According to PBEsol, Al2 In1 N3 in Cc, no. 9 (ε_biax = +0.75% in the (010) plane) has an effective mass of electrons of 0.23 m₀.